Simulation summary

* MoCu3Co2 (space group P-6m2): MACE-MPA-0 (machine-learned potential) formation energy 0.3 eV per atom
* CsScMnCl6 (space group P312): MS1 (remark: doubtful: it includes the strain energy of another functional's geometry) formation energy -2.0 eV per atom
* Cu2Zn3Ga3 (space group R32): PET-OMAD-S (machine-learned potential) formation energy 0.0 eV per atom
* LaAgO3 (space group Pm-3m): MS-PBEl formation energy -1.5 eV per atom
* MgCd2ZnTe4 (space group R3m): r²SCAN (remark: doubtful: it includes the strain energy of another functional's geometry) formation energy -0.7 eV per atom
* LiNaSO4 (space group I-4): GGA-PBEsol formation energy -2.0 eV per atom
* Hf2TiPd2Ni2Sb4 (space group Pm): r²SCAN formation energy -0.6 eV per atom
* BaInAlF6 (space group P312): MS2 (remark: doubtful: it includes the strain energy of another functional's geometry) formation energy -3.2 eV per atom
* Zn3Hg5Se4Te4 (space group Cm), P1 site ordering, fraction of unlike pairs = 58%: PET-MAD-S 1.6 (machine-learned potential) formation energy -0.4 eV per atom
* Cu3PTe4 (space group P-43m): HSE06 (remark: doubtful: it includes the strain energy of another functional's geometry) formation energy -0.1 eV per atom
* Ti6Al2P (space group P-62m): PET-OMat-S (machine-learned potential) formation energy -0.6 eV per atom
* YFeZn5 (space group P4/mmm): MACE-MPA-0 (machine-learned potential) (remark: not the ground state) formation energy -0.1 eV per atom
* Cd2SnGeP2As2 (space group C2): GGA-PBEsol formation energy -0.1 eV per atom
* MgZnIn (space group C2/m): PET-OMAD-S (machine-learned potential) formation energy -0.1 eV per atom
* Co3PdNi2 (space group P3m1): N12 (remark: doubtful: it includes the strain energy of another functional's geometry) formation energy 0.1 eV per atom
* ZrTi5AlAs2 (space group Amm2): GGA-PBEsol formation energy -0.6 eV per atom
* Mo2Sn3S6Se4 (space group P3m1): HSE06 (remark: doubtful: it includes the strain energy of another functional's geometry) formation energy -0.3 eV per atom
* Hf3ZrS8 (space group Pmmm): r²SCAN formation energy -1.5 eV per atom
* AgAlGeO4 (space group C2): GGA-PBEsol formation energy -1.8 eV per atom
* LaMnTiPb2 (space group I-4m2): GGA-PBEsol (remark: not the ground state; doubtful) formation energy -0.1 eV per atom
* BaCaMg4P4 (space group Cmmm): LDA (remark: doubtful: it includes the strain energy of another functional's geometry) formation energy -0.9 eV per atom
* V3Cr3Ge2 (space group Pmm2): AM05 (remark: doubtful: it includes the strain energy of another functional's geometry) formation energy -0.3 eV per atom
* LiScPdGe (space group P4222): GGA-PBEsol formation energy -0.5 eV per atom
* BaCuO2 (barium cuprate) (space group Cmmm): SevenNet-l3i5 (machine-learned potential) formation energy -1.5 eV per atom
* FeRh2In (space group P4/mmm): RPA@PBEsol (remark: doubtful: it includes the strain energy of another functional's geometry) formation energy -0.3 eV per atom
* Bi4S3 (space group R-3m): r2SCAN-L (remark: doubtful: it includes the strain energy of another functional's geometry) formation energy -0.3 eV per atom
* In3Al3P5Sb (space group P3m1): GGA-PBEsol formation energy -0.3 eV per atom
* Fe7Co3PdNi3 (space group P4mm): PET-OMat-S (machine-learned potential) formation energy 0.0 eV per atom
* NbW2Te6 (space group Cm): r2SCAN+rVV10 formation energy -0.2 eV per atom
* Ag2CdSnSe4 (space group Aem2): LDA (remark: doubtful: it includes the strain energy of another functional's geometry) formation energy -0.2 eV per atom [experiment: Ag2CdSnSe4 (orthorhombic, Cmc21): formation enthalpy = -300.8 kJ/mol (298 K, EMF)]
* MgLa2C2 (space group I4/mmm): MACE-MPA-0 (machine-learned potential) formation energy 0.1 eV per atom
* CaRhAs (space group P4_2/mmc): SevenNet-l3i5 (machine-learned potential) formation energy -0.3 eV per atom